## AlN(0001) with 3/4 ML NH2 and 1/4 ML NH3 on the top-layer Al atoms, reaction N-H* + HfCpCl3 → N-Hf(C5H5)Cl2* + HCl (HfCpCl3 = trichloro(cyclopentadienyl)hafnium), 1.00 nm² supercell, gas pressure 10 Pa
transition-state theory on rev-vdW-DF2//r2SCAN+rVV10 results
remark: this method missed its lab check on sticking probabilities; the adsorbed by-product has given its proton to another atom; the polar slab has an unscreened field
log10(k_rev/s⁻¹) at 250 °C: 9.3

## amorphous InGaZnO4 (cooled at 270 K/ps), O atom (bonded to 2 In and 1 Ga; to 2 In, 1 Ga and 1 Zn without the defect; 2.37 Å from the defect) at interstitial H (charge -1; as H on metal; nearest metals Zn at 1.6 Å, In at 1.8 Å, Ga at 2.5 Å, Zn at 3.0 Å and In at 3.2 Å)
HSE06 on r2SCAN geometries results
remark: such values missed their lab check; a learned potential made the glass; usually not the lowest form at this charge
¹⁷O NMR quadrupolar coupling parameter C_Q: 5.92 MHz

## gaseous BMe2(OSiH3), name: dimethyl(siloxy)borane
ωB97M-V//ωB97X-D3(BJ) results
remark: not checked against measurements
VIE: 10.35 eV
adiabatic IE: 9.46 eV

## dried amorphous SiO2 surface exposing strained Si sites (free OH density 1.4 nm⁻²), SiHCl3 adsorbed, 1.45 nm² supercell, gas pressure 10 Pa
transition-state theory on rev-vdW-DF2//r2SCAN+rVV10 results
remark: not checked against measurements; one patch of a glass that a learned potential made; the slab has a lower form
lg θeq for molecular adsorption at 250 °C, with no reactions considered: -7.9

## a single Mo adatom at a B step (with a triangular microfacet) of Ru(0001)
transition-state theory on PBEsol results
remark: the same calculation in r2SCAN+rVV10 missed its lab check on barriers
single-path rate of terrace migration by hopping at 25 °C: 390 s⁻¹
single-path rate of terrace migration by hopping at 100 °C: 38000 s⁻¹
single-path rate of terrace migration by hopping at 250 °C: 7.1e+06 s⁻¹
single-path rate of terrace migration by hopping at 400 °C: 1.3e+08 s⁻¹

## gaseous RuHCl2⁺, triplet, cation of: dichlorohydridoruthenium
ωB97X-D3(BJ) results
Hirshfeld charge on Ru: 0.76 e
Hirshfeld charge on H: 0.04 e
Hirshfeld charge per Cl atom: 0.10 e
Hirshfeld ρs(Ru): 1.50
Hirshfeld ρs(H): -0.02
Hirshfeld spin on each Cl: 0.26

## the Σ57 (445)[1-10] symmetric tilt grain boundary in fcc Rh
r2SCAN meta-GGA results
remark: this method missed its lab check
grain boundary energy: 1.134 J/m^2
ΔV/A: 0.19 Å

## gas-phase dissociation EtCpH → C5H5 (SMILES [C]1=CC=CC1) + C2H5, parent molecule: 1-ethylcyclopentadiene
ωB97M-V//ωB97X-D3(BJ) results
remark: not checked against measurements
bond cleavage energy at 0 K: 4.56 eV

## p(2×2) asymmetric-dimer structure of clean Si(100), reaction Ge2H6 → GeH3* + GeH3*, surface cell area 1.18 nm²
r2SCAN+rVV10 results
Ge-Si distance at the transition state (a bond that the reaction forms, shorter of two): 2.64 Å
Ge-Si distance at the transition state (a bond that the reaction forms, longer of two): 2.92 Å
Ge-Ge separation in the transition state, bond broken in the reaction: 2.64 Å
lower bound on ν_imag of the transition state: 223 cm-1

## metathesis reaction IrF6 + Al(C2H5)3 → Ir(C2H5)F5 + Al(C2H5)2F in the gas phase
ωB97M-V//ωB97X-D3(BJ) results
quantum tunnelling correction factor at 100 °C from the Eckart model for the highest transition state: 1
quantum tunnelling correction factor at 200 °C from the Eckart model for the highest transition state: 1
quantum tunnelling correction factor at 300 °C from the Eckart model for the highest transition state: 1
quantum tunnelling correction factor at 400 °C from the Eckart model for the highest transition state: 1

## the gas-phase dissociative electron attachment e⁻ + NiCl2(C2H4) → NiCl2⁻ + C2H4
PBE0-D3(BJ)//ωB97X-D3(BJ) results
remark: not checked against measurements
thermochemical reaction threshold ΔE(0 K): -2.20 eV

## H_O (one H on an O site) in amorphous In-Ga-Zn oxide with In:Ga:Zn = 4:2:3, averaged over sites
HISS + transition-state theory with r2SCAN prefactors results
remark: a learned potential made the glass; not checked against measurements; in r2SCAN it would probably ionise first at some sites
log10 hopping rate [s⁻¹], easiest (lowest-Ea) H hop among metals, charge +1, 100 °C: -12.2
log10 hopping rate [s⁻¹], easiest (lowest-Ea) H hop among metals, charge +1, 250 °C: -5.0
log10 hopping rate [s⁻¹], easiest (lowest-Ea) H hop among metals, charge +1, 400 °C: -0.9

## amorphous Si3N4 with 4.3 NH2 and 4.3 NH per 100 Å² of surface, reaction N-H* + HfCp(NMe2)3 → N-Hf(C5H5)(NMe2)2* + HNMe2 (HfCp(NMe2)3 = (cyclopentadienyl)tris(dimethylamido)hafnium) at a full inhibitor layer of benzenethiol (bound by PhSH + NH2* → C6H5S* + NH3; 3.4 per nm²), less one molecule per cell,, surface cell area 1.16 nm²
r2SCAN+rVV10 results
remark: one patch of a glass that a learned potential made; the slab has a lower form
net Bader charge of the reacting H atom at the TS: 0.48 e
net Bader charge of the reacting Hf atom at the TS: 2.40 e

## bare Mo(110), W atom (in F4W; bonded to 4 F, and to Mo of the surface) of the adsorbed product of the step WF5* → WF4* + F* (earlier: WF6 dissociates at its bond to F), coverage 0.89 per nm²
RPBE ΔSCF on r2SCAN+rVV10 geometries results
remark: its lab check passed, but had no case like this; its calibration, in a metal, may not carry over; the product may have lower forms; less sure for a transition metal in a compound
binding energy of the W 4f7/2 photoemission line (zero at the Fermi level, calibrated using one measured line): 32.85 eV

## aqueous half-reaction [Pd(OH)3(H2O)3]⁺ + 2 H⁺ + 2 e⁻ ⇌ [Pd(OH)(H2O)3]⁺ + 2 H2O
ωB97M-V/SMD//B3LYP-D4 with 12 explicit outer waters plus a DLPNO-CCSD(T) correction found without them results
remark: the method's mean absolute error on like measurements is 0.09 V
E° vs SHE: 1.52 V

## a-In-Zn-O (cation ratio In:Zn = 1:1), O atom (bonded to 3 Zn; to 1 In and 3 Zn without the defect; 3.03 Å from the defect) at an O vacancy (charge 0; the missing O was bonded to 3 In and 1 Zn; nearest metals Zn at 1.8 Å, In at 2.0 Å, In at 2.5 Å, In at 2.7 Å and Zn at 2.8 Å)
r2SCAN meta-GGA results
remark: not checked against measurements; a learned potential made the glass; with the core hole its sign may differ
initial-state oxygen 1s core-electron binding energy minus its mean value in the film without defects: -0.04 eV
change in the atom's initial-state O 1s binding energy on introducing the defect: -0.28 eV

## Mo1 Si2 (space group I4/mmm), free-standing (101) slab, 1.78 nm thick,, atomic layers: 18, termination: Si on Mo (both surfaces), as-cut outer layer spacing: 0.99 Å
RPBE on rescaled r2SCAN geometries results
N(EF): 0.324 states/(eV atom)

## amorphous HfO2 with 6.7 OH per nm², reaction O-[C4H12NSi]* + Hf(OtBu)4 → O-Hf(OtBu)3* + [C4H12NSi]OtBu (Hf(OtBu)4 = tetrakis(tert-butoxo)hafnium) at a full inhibitor layer of bis(dimethylamino)dimethylsilane (bound by SiMe2(NMe2)2 + H* → SiC4H12N* + C2H7N; 1.7 per nm²), 1.19 nm² cell
r2SCAN+rVV10 results
remark: not checked against measurements; from a constrained structure, not a true saddle; one patch of a glass that a learned potential made
apparent barrier (transition state vs. separated reactants): 1.24 eV

## a-In-Zn-O (cation ratio In:Zn = 1:5), Zn atom (neighbours O at 1.93, 1.96 and 2.00 Å; H at 1.72 Å; nearest metal Zn at 2.65 Å; 1.72 Å from the defect) at interstitial H (charge -1; as H on metal; nearest metals Zn at 1.7 Å, Zn at 1.9 Å, Zn at 2.3 Å, Zn at 2.6 Å and Zn at 3.1 Å)
r2SCAN ΔSCF results
remark: not checked against measurements; a learned potential made the glass; usually not the lowest form at this charge; without the cell's charged background, about 0.2 eV higher per unit of positive charge
EB(Zn 2p) − ⟨EB(Zn 2p, defect-free film)⟩: 0.26 eV

## reaction cyclo[C(CHCH3)CHCHCHCH]* → cyclo[C(CCH3)CHCHCHCH]* + H* on Si-terminated CoSi2(111)
harmonic transition-state theory on rev-vdW-DF2 results
remark: this method missed its lab check on barriers
log₁₀ of the forward rate constant kf (s⁻¹) at 200 °C: 5.9
log₁₀ of the forward rate constant kf (s⁻¹) at 300 °C: 7.2
log₁₀ of the forward rate constant kf (s⁻¹) at 400 °C: 8.1
log10(k_rev/s⁻¹) at 300 °C, per site at unit coverages: 9.6
log10 of the fraction of gas-phase collisions with the surface that lead to reaction at 300 °C: 0.0

## RuAl (space group Pm-3m)
optB86b-vdW on r2SCAN geometries results
ΔEf: -0.63 eV per atom
expt.: formation enthalpy -120 kJ/mol, or -0.64 eV/atom

## amorphous In-Ga-Zn oxide (In:Ga:Zn = 2:1:1), In atom (bonded to 6 O; 3.80 Å from the defect) at an O vacancy (charge +2; the missing O was bonded to 2 In and 1 Ga; nearest metals In at 2.2 Å, Ga at 2.9 Å, Zn at 3.2 Å, In at 3.4 Å and Ga at 3.8 Å)
r2SCAN meta-GGA results
remark: not checked against measurements; a learned potential made the glass; without the cell's charged background, about 0.2 eV higher per unit of positive charge; with the core hole its sign may differ
initial-state indium 1s core-electron binding energy minus its mean value in the film without defects: 0.29 eV
change in the atom's initial-state In 1s binding energy on introducing the defect: 0.10 eV

## the reaction CNH* → CN* + H* on Ni/Si-terminated NiSi(010) (axes b < a < c)
rev-vdW-DF2 results
remark: not checked against measurements
surface reaction energy ΔE, each adsorbate in its own cell: -0.14 eV

## hydroxylated anatase TiO2(001), with 4.7 terminal OH per nm², etch step HBr(g) → Br (on 1 Ti) + H (on 1 O) (HBr splitting its H-Br bond, starting over Ti and O), 1.28 nm² supercell
RPBE//r2SCAN+rVV10 results
remark: not checked against measurements
binding energy of the reactant on the surface before reaction (negative if bound): 0.11 eV
reaction energy with the separated reactants as the zero of energy: 0.18 eV